{"formula": "ordered Sn₀.₂₅Ge₀.₆₈₇₅Si₀.₀₆₂₅", "sg": "P3m1, No. 156", "case": "Bi on the Sn site (Bi_Sn) (site 3 of 4), 1 in 12", "xc": "HSE06", "density of states within about 0.4 eV of the Fermi level [states/eV per atom]": 0.152}
{"formula": "HfZrSe2Te2", "sg": "Pm", "case": "sheet, 1 layer", "xc": "r2SCAN+D3(BJ)", "ionization potential [eV]": 4.97}
{"formula": "Sc₅BiTe₄(010)", "sg": "Immm, No. 71", "case": "8.8 Å film", "xc": "r2SCAN", "mean distance to the nearest neighbour [Å]": 2.856, "distance between the film's outermost nuclei [Å]": 6.407, "shortest distance between two atoms [Å]": 2.726}
{"formula": "In₅GaSb₆(100)", "sg": "C2, No. 5", "case": "6.8 Å film", "xc": "HISS+SOC", "electron affinity [eV]": 4.23}
{"formula": "CrTi₂TaN₄", "sg": "P2/m, No. 10", "xc": "r2SCAN", "lattice constant a [Å]": 5.216, "lattice constant b [Å]": 3.025, "lattice constant c [Å]": 5.237, "density [g/cm³]": 8.199, "mean distance to the nearest neighbour [Å]": 2.118, "mean distance from Ta to its 6 nearest neighbours [Å]": 2.152}
{"formula": "Ra2YOsO6", "sg": "I4/mmm", "case": "neutral Y-on-Os antisite, 40-atom cell", "xc": "HSE12s", "remark": "not the ground state; doubtful: the run may have ended in a false, metastable or unconverged electronic or spin state", "calculated widest gap near the Fermi level [eV]": 0.623, "net spin moment of the cell [μB]": 1, "largest spin moment on one atom [μB]": 0.264}
{"formula": "YZn₂Al₂", "sg": "I4/mmm, No. 139", "case": "In on the Al site (In_Al), 1 in 10", "xc": "r2SCAN", "lattice constant a [Å]": 4.093, "lattice constant c [Å]": 11.00, "mean distance from the doped site to its 8 nearest neighbours [Å]": 2.794, "change in volume per atom [%]": 1.598}
{"formula": "Sc₄Pt₂CuCd", "sg": "C2/m, No. 12", "xc": "HSE06", "density of states within about 0.4 eV of the Fermi level [states/eV per atom]": 0.469}
{"formula": "AuRhO2", "sg": "P63/mmc", "case": "(10-10) surface, 8.0 Å film", "xc": "r2SCAN", "electron affinity [eV]": 4.81}
{"formula": "Ru₂Co₃", "sg": "Immm, No. 71", "xc": "PBEsol+DMFT", "largest lasting moment of a d shell in the paramagnet [μB]": 0.844, "largest instantaneous moment of a d shell [μB]": 1.664, "mass enhancement of the quasiparticles": 2.108}
{"formula": "copper aluminate spinel", "case": "Sc on the Cu site (Sc_Cu), 1 in 4", "xc": "PBEsol", "density of states within about 0.4 eV of the Fermi level [states/eV per atom]": 0.382, "spin polarisation near the Fermi level [%]": -69.23, "net spin moment of the cell [μB]": 2, "largest spin moment on one atom [μB]": 0.499}
{"formula": "NiHfAs2", "sg": "P4/nmm", "xc": "HISS", "calculated band gap [eV]": 0.00}
{"formula": "Pt5NiGeSi2", "sg": "I-4m2", "xc": "r2SCAN", "density of states within about 0.2 eV of the Fermi level [states/eV per atom]": 0.295}
{"formula": "sodium tetrahydroborate", "sg": "P4₂/nmc, No. 137", "case": "Al on the B site (Al_B), 1 in 8", "xc": "PBEsol", "substitution energy [eV]": 1.72}
{"formula": "Sr₆Pt₂Au(112̄0)", "sg": "P3̄1m, No. 162", "case": "3.7 Å film", "xc": "r2SCAN+SOC", "density of states within about 0.2 eV of the Fermi level [states/eV per atom]": 0.629}
{"formula": "HfZr₂S₃Se₃", "case": "isolated sheet", "xc": "HSE06", "remark": "doubtful", "ionization potential [eV]": 6.42}
{"formula": "NaCaCrH₆", "sg": "F4̄3m, No. 216", "case": "neutral Ca vacancy (V_Ca), 36-atom cell", "xc": "PBEsol", "net spin moment of the cell [μB]": 10, "largest spin moment on one atom [μB]": 1.812}
{"formula": "Au2SnBi", "sg": "P-6m2", "case": "(11-20) surface, 8.9 Å film", "xc": "BLYP", "calculated band gap [eV]": 0.00}
{"formula": "ScCoCuIn(110)", "sg": "F4̄3m, No. 216", "case": "6.6 Å film", "xc": "N12", "density of states within about 0.2 eV of the Fermi level [states/eV per atom]": 0.802, "largest spin moment on one atom [μB]": 0.019}
{"formula": "double perovskite CrMn₂SbO₆", "xc": "r2SCAN+rVV10", "remark": "not the ground state", "calculated widest gap near the Fermi level [eV]": 1.726, "calculated gap between filled and empty levels [eV]": 1.726}
{"formula": "ordered Cd₀.₅Hg₀.₅Te", "sg": "P2₁/c, No. 14", "xc": "GW (G₀W₀@r2SCAN)", "calculated widest gap near the Fermi level [eV]": 1.360, "calculated gap between filled and empty levels [eV]": 1.360}
{"formula": "Co₂AgAl₃(110)", "sg": "P4/mmm, No. 123", "case": "4.0 Å film", "xc": "PBEsol", "work function [eV]": 4.67}
{"formula": "Pd₅CuAl₆", "sg": "P2/m, No. 10", "case": "neutral O interstitial (Oᵢ), 24-atom cell", "xc": "r2SCAN", "density of states within about 0.4 eV of the Fermi level [states/eV per atom]": 0.245}
{"formula": "ScHf2Co4Si4", "sg": "C2/m", "case": "neutral Hf vacancy, 33-atom cell, from the pure elements", "xc": "MACE-MPA-0 (machine-learned potential)", "defect formation energy [eV]": 4.10}
{"formula": "Cs₂LiMnO₄", "sg": "Cmc2₁, No. 36", "xc": "mBEEF", "calculated widest gap near the Fermi level [eV]": 2.021, "calculated gap between filled and empty levels [eV]": 2.021}
{"formula": "AuGeP₂", "sg": "I4̄2d, No. 122", "xc": "r2SCAN", "density of states within about 0.2 eV of the Fermi level [states/eV per atom]": 0.480}
{"formula": "ordered Mg₀.₅Zn₁.₅Rh(010)", "sg": "P2₁/m, No. 11", "case": "4.0 Å film", "xc": "PBEsol", "work function [eV]": 3.73}
{"formula": "Sc4Sn2S7N", "sg": "Immm", "case": "far pair", "xc": "PBEsol", "shortest distance between the two N atoms [Å]": 5.135}
{"formula": "LiNbO3-type ZnGeO3", "sg": "R3c", "xc": "DD-RSH-CAM", "calculated band gap [eV]": 4.73}
{"formula": "Sc₃Zr", "sg": "P4/mmm, No. 123", "xc": "HSEsol", "density of states within about 0.2 eV of the Fermi level [states/eV per atom]": 1.089, "mean Fermi velocity [10⁵ m/s]": 2.841}
{"formula": "UO2F2", "sg": "R-3m", "case": "sheet, 1 layer", "xc": "rVV10+SOC", "ionization potential [eV]": 8.96}
{"formula": "V₆GaNi", "sg": "Pm3̄, No. 200", "xc": "PBEsol+DMFT", "largest lasting moment of a d shell in the paramagnet [μB]": 0.403, "largest instantaneous moment of a d shell [μB]": 1.925, "mass enhancement of the quasiparticles": 1.436}